AgNbO3 (Pm-3m): calculated and measured properties

### Lattice constant a
| source | value | notes |
|---|---|---|
| hybrid DFT (HSE06) | 3.95 Å | calculated |
| DFT-PBEsol | 3.947 Å | calculated |
| DFT (r2SCAN) | 3.961 Å | calculated |
| measured | 3.96 Å | cubic Pm-3m, 903 K |